First-principles data

When Ga-site Ni (Ni_Ga) in wurtzite GaAs (1 in every 18 substituted) is calculated with LDA (remark: doubtful: it includes the strain energy of another functional's geometry), the substitution energy is 1.5 eV.